Computed values

| Compound | System | Theory | Remark | Initial-state Ga 2p binding energy shift due to the defect, for a single atom 1.9 Å from the defect centre [eV] | Defect-induced Ga 2p XPS binding energy shift in the initial-state approximation, averaged over the 2 atoms forming the lower-valued of 2 sets located 2.0 Å from the center of the defect [eV] | Defect-induced Ga 2p BE shift without final-state effects (one atom 2.0 Å from the defect center, higher signed value of the 2 site types there) [eV] | Defect-induced N 1s XPS binding energy shift in the initial-state approximation, averaged over the 9 atoms forming the lower-valued of 2 sets located 3.2 Å from the center of the defect [eV] | Average initial-state N 1s BE shift due to the defect for the 3 atoms in the higher-valued of 2 groups 3.2 Å from its center [eV] | Initial-state Ga 2p binding energy shift due to the defect, for a single atom 3.2 Å from the defect centre [eV] |
|---|---|---|---|---|---|---|---|---|---|
| pseudomorphic Al₀.₂₅Ga₀.₇₅N/GaN(0001) | N vacancy (charge +1; 6.2 Å into the GaN from the interface at the N face (000-1) of GaN; nearest its centre are Ga at 1.9 Å, Ga at 2.0 Å and Ga at 2.0 Å) in a stack | PBEsol on HSE06 geometries | atoms' shifts narrowly missed their lab check; one small model of the interface; the alloy is an ordered stand-in | 0.90 | 0.91 | 0.98 | 0.45 | 0.51 | 0.32 |